Calculated properties

cyclo[CH(SiI2)CHCHCHCH](ads) → Cp(ads) + SiI2(ads) on the Si-terminated (111) surface of C54-TiSi2
functional: rev-vdW-DF2
remark: not checked against measurements; the surface itself rearranges
reaction energy at infinite separation of the adsorbed species: -0.14 eV

anatase titanium(IV) oxide, Ti vacancy neighboring a F substitutional on O, in its lowest form at each charge
functional: DD-r2SCAN
remark: not checked against measurements
trace of the relaxation volume tensor for q = -3, E_F at the VBM: 2.2 Å3
relaxation volume in charge state -3 with the Fermi level at the conduction band minimum: 3.0 Å3
strain derivative of the defect formation energy, dE_f/dε, for biaxial tension in the (001) plane, q = -3, E_F at the VBM: -294 meV/%
strain derivative of the defect formation energy for uniaxial stress along [100] (tensile strain positive), charge state -3, E_F at the VBM, minimum over defect orientations: -123 meV/%
formation energy change per unit tensile strain under [100] uniaxial stress, highest value over orientations, q = -3, E_F at the valence band maximum: -112 meV/%

one Ru atom on a free-standing graphene monolayer with a divacancy and 4 substitutional O at its rim
functional: rev-vdW-DF2 on r2SCAN+rVV10 geometries
remark: the same calculation in r2SCAN+rVV10 missed its lab check
binding energy at the most stable site, relative to the free atom (positive = bound): 2.38 eV
ΔE_min (ref. adatom on pristine sheet): -0.55 eV

O-site N in amorphous Ga-Zn mixed oxide ([Ga]:[Zn] = 1:5), at an O site originally bonded to Ga at 1.80 Å, Zn at 1.89 Å, Zn at 1.98 Å
functional: HISS
remark: a learned potential made the glass; not checked against measurements, and a related check on crystals missed; a single hole may be bound too weakly; one site in one model
donor ionization energy (+1/0): 2.03 eV
charge-state transition level (0/-1) under the CBM: 0.28 eV
charge-state transition level (+1/0) referenced to the VBM: 1.36 eV
acceptor ionization energy (0/-1): 3.10 eV

gas-phase reaction As(OEt)3 → As(OH)(OEt)2 + C2H4
functional: CCSD(T)//PBE0-D3(BJ)
remark: not checked against measurements
ΔH_298K for the reaction: 50.7 kJ mol⁻¹

0.25 ML O(hcp)/Ru(0001)-(2×2), S atom (bonded to 3 Ru of the surface) of reacted COS (split into CO (on Ru) and S (on Ru)), coverage 0.99 per nm²
functional: PBEsol ΔSCF on r2SCAN+rVV10 geometries
remark: not checked against measurements; other products may be lower
S 2p3/2 binding energy plus the adsorbate-free surface's work function minus the 2p3/2 binding energy of S bonded to C in gaseous COS: -3.78 eV

SiH3F* on Si-terminated NbSi2(10-12)
functional: optB88-vdW//rev-vdW-DF2
remark: the same calculation in rev-vdW-DF2 missed its lab check on binding energies; some starts fell apart, so it may be short-lived
harmonic ΔG_ads at 200 °C, 10 Pa: 0.37 eV
harmonic ΔG_ads at 300 °C, 10 Pa: 0.63 eV
harmonic ΔG_ads at 400 °C, 10 Pa: 0.88 eV

LiNbO3-type lithium metatantalate, Sn substitutional on Ta
functional: r2SCAN with HSE06 band edges + a polaron self-interaction correction
remark: this method missed its lab check on levels
zero-phonon line for electron capture in charge state 0: 4.24 eV
Franck–Condon relaxation energy on electron trapping by the 0 charge state: 1.38 eV
mean phonon energy ħω for electron capture at q = 0: 54 meV
lower bound to the Huang-Rhys S factor for electron capture at a centre in charge state 0: 25.5
classical barrier for nonradiative electron capture in the 0 charge state: 1.47 eV
spectral width of the emission at T = 300 K (e⁻ capture, initial q = 0): 0.73 eV

RuAl in Pm-3m, step along [1-10] on the (110) surface, unreconstructed, one layer high, from the vicinal (5 5 -1) surface with terraces 14.9 Å wide, second lowest-energy edge termination in PBEsol at midway chemical potentials, whose least coordinated atom is Ru with 7 neighbours, with 0.5 fewer Al atoms per period than the crystal and its terraces would have
functional: LDA on rescaled PBEsol geometries
remark: rough, as it depends on the slab's thickness; such dipoles came out smaller than the few measured ones
dipole moment per step-edge period μ_step (positive for a work function decrease): -0.026 D

HfO2 with an interfacial layer of SiO2 on Si0.75Ge0.25(001) strained to match silicon, Si atom (bonded to 4 O at 1.60 to 1.65 Å; 2.5 Å into the amorphous SiO2 from the Si0.75Ge0.25/SiO2 interface at the channel's lower face) in a stack
functional: HSE06 ΔSCF
remark: atoms' shifts narrowly missed their lab check; one small model of the interface; the alloy is an ordered stand-in; the frozen core made Si's shifts 12% too large in test molecules; includes this model's interface dipole
silicon 2p binding energy minus its average over the interior of the Si0.75Ge0.25: 3.17 eV

gaseous BCl(OH2), name: aquachloroboron
functional: ωB97X-D3(BJ)
B–Cl interatomic distance: 1.701 Å
B–O interatomic distance: 3.327 Å
angle between the B–Cl and B–O bonds: 173 degrees

a-Al2O3 with an OH site density of 7.2 sites/nm², reaction SiMe3Cl → SiC3H9* + Cl* (SiMe3Cl = chlorotrimethylsilane), 1.11 nm² cell
functional: r2SCAN+rVV10
remark: not checked against measurements; one patch of a glass that a learned potential made; the slab has a lower form
reaction energy from the separated reactants to the adsorbed products: -0.95 eV

Si (elemental silicon), substitutional Cd atom, in its lowest form at each charge
functional: DD-r2SCAN
remark: the spin is unsure
triply degenerate eigenvalue of the elastic dipole tensor (q = +1, E_F = E_v, > 0 for dilatation of the crystal): 6.8 eV

gas-phase oxidative-addition pathway from Co(CH2CHCH2)(CO)2 + SiH2Cl2 to Co(CH2CHCH2)(SiH2Cl)Cl(CO)2
functional: ωB97X-D3(BJ)
Hirshfeld partial charge on the Co atom of the first reactant: -0.01 e
bond distance d(Si–Cl) (reactant 2, reacting bond): 2.04 Å
Mayer bond index for the Si-Cl bond that reacts in the second reactant: 1.18
Hirshfeld atomic charge q(Si) in the second reactant: 0.35 e

gas-phase reaction Pb(OtBu)4 → Pb(OtBu)3 + OtBu
functional: a collision-limit estimate on ωB97M(2)//PBE0-D3(BJ)
remark: not checked against measurements
log10(k∞,max/s⁻¹) at 200 °C: -3.5
log10(k∞,max/s⁻¹) at 300 °C: 0.8
log10(k∞,max/s⁻¹) at 400 °C: 3.9

adatom of H on free-standing monolayer WS2 (2H) under 4% biaxial tension
functional: HSE06
remark: the same atoms are lower as another defect; a carrier spreads over the cell; such sites, shapes and spins missed their lab check
N_↑ − N_↓ (q = 0): 1 μB
shortest H–S bond length, charge state 0: 1.35 Å
Δz of H above the outermost atomic plane (q = 0): 1.21 Å
Bader net charge on hydrogen in charge state 0: 0.08 e